F loss from adsorbed Mo(NH)F5 to give Mo(NH)F4* and F* on β-Mo2N(001) with Mo/N termination / harmonic transition-state theory on rev-vdW-DF2 (remark: this method missed its lab check on barriers) / log10 of the rate constant of the forward reaction in s⁻¹ at 200 °C 8.8 / log10 of the rate constant of the forward reaction in s⁻¹ at 300 °C 9.3 / log10 of the rate constant of the forward reaction in s⁻¹ at 400 °C 9.7 / log10 of the site-normalized backward rate constant in s⁻¹ at unit coverages, 300 °C -9.3
cyclo[CH(SiCl2)CHCHCHCH]* → cyclo[CH(SiCl)CHCHCHCH]* + Cl* on Co/Si-terminated CoSi2(110) / rev-vdW-DF2 (remark: this method missed its lab check) / Ea from the adsorbed reactant 0.36 eV
a CuInP2S6-type monolayer of CuInP2Se6 at the transition state of uniform reversal with its dipole like the polar form's, the polar form is taken with its dipole pointing up, in an applied vertical field D/ε0, positive upward, atoms held fixed / r2SCAN+rVV10 (remark: not checked against measurements) / energy relative to its polar form at -2 V/nm 100.78 meV per 10-atom cell / energy relative to its polar form at -1 V/nm 107.91 meV per 10-atom cell / energy relative to its polar form at -0.4 V/nm 112.27 meV per 10-atom cell / energy relative to its polar form at 0 V/nm 115.20 meV per 10-atom cell / energy relative to its polar form at 0.4 V/nm 118.17 meV per 10-atom cell / energy relative to its polar form at 1 V/nm 122.66 meV per 10-atom cell
CH3CHCHCH2(a) → CH2CHCHCH2(a) + H(a) on the Ru(0001) facet / rev-vdW-DF2 (remark: this method missed its lab check) / Ea from the adsorbed reactant 0.25 eV
amorphous mixed oxide of indium, gallium and zinc in the atomic proportions 1:3:6, H atom (neighbours In at 1.72 Å (which has 4 O); nearest O at 2.47 and 2.56 Å) at an O vacancy holding two H (charge 0; as two H on metals; the missing O was bonded to 1 In, 1 Ga and 2 Zn; nearest metals Ga at 1.8 Å, Zn at 1.8 Å, Zn at 2.5 Å, In at 2.9 Å and Zn at 3.5 Å) / r2SCAN (remark: such values missed their lab check, which had only other elements; a learned potential made the glass; includes a lasting rearrangement of the glass) / ²H NMR quadrupolar coupling parameter C_Q 0.062 MHz / η (EFG) 0.04
amorphous InGaZnO4 with 6.9 OH groups/nm², Cl atom (bonded to In of the surface; accepting an H bond from O) of reacted HCl (split into Cl (on In) and H (on O)), adsorbate coverage of 0.86 per nm² / HSE06 ΔSCF on r2SCAN+rVV10 geometries (remark: not checked against measurements; one small patch, and a learned potential made the glass; the surface is metastable, as it has a lower form; other products may be lower) / Cl 2p3/2 binding energy shift relative to Cl bonded to H in gas-phase HCl -3.89 eV
atomic Si adsorbed on Al-terminated θ-CuAl2(001) / rev-vdW-DF2 / minimum bond length from adsorbed-species silicon to surface copper 2.47 Å / minimum bond length from adsorbed-species silicon to surface aluminum 2.57 Å
F-covered Mo(110) (3.6 F atoms per nm² on the terrace), etch step *MoO + *F → MoOF(g) (the Mo is an adatom, and takes F from the terrace), 1.12 nm² slab cell / rev-vdW-DF2//r2SCAN+rVV10 (remark: not checked against measurements; the open-shell product is less sure) / maximum energy climb along the path through desorption, from any state to a later one 5.42 eV
amorphous SiO2 with 4.1 OH/nm², reaction [CH3O3S]* + Ru(EtCp)2 → EtCp* + [CH3O3S]Ru(EtCp) (Ru(EtCp)2 = bis(ethylcyclopentadienyl)ruthenium) at a full inhibitor layer of methanesulfonic acid (bound by MeSO3H + OH* → CH3SO3* + H2O; 3.4 per nm²), less one molecule per cell,, A = 1.45 nm², P = 10 Pa / transition-state theory on optB88-vdW//r2SCAN+rVV10 (remark: not checked against measurements; from a constrained structure, not a true saddle; one patch of a glass that a learned potential made; the constraint may raise the top; the slab has a lower form; with estimated vibrations) / log10 of the net rate per site in s⁻¹ at 150 °C, for this reaction in the absence of competing ones -34.3 / log10 of the net rate per site in s⁻¹ at 250 °C, for this reaction in the absence of competing ones -28.3 / log10 of the net rate per site in s⁻¹ at 350 °C, for this reaction in the absence of competing ones -24.3
reaction 3 Al(CH3CH(CH2)CH3)3(g) + Sc(N(CH3)2)3(g) → Al3Sc(s) + 9/2 CH3CH(CH3)CH3(g) + 9/2 CH3C(CH2)CH3(g) + 3 CH3NCH2(g) + 3/2 H2(g) / ωB97M-V with measured sublimation enthalpies and rev-vdW-DF2's formation energy of the solid (remark: this method missed its lab check) / enthalpy change of the reaction at 298 K 2.61 eV
Ti-doped orthorhombic Pbcn Hf0.5Zr0.5O2 with 25% of cation sites doped, cell and ions relaxed to zero stress, single Hf12Zr12Ti8O64 SQS cell / r2SCAN+rVV10 / average effective coordination number of Ti 5.5 / mean bond length at Ti sites 1.958 Å / average effective coordination number of Hf 5.8 / mean bond length at Hf sites 2.073 Å / average effective coordination number of Zr 5.7 / mean bond length at Zr sites 2.087 Å
3C-SiC, substitutional Sb impurity at the C site, q = +1 / r2SCAN / isotropic on-site force constant of Sb 28.6 eV/Å²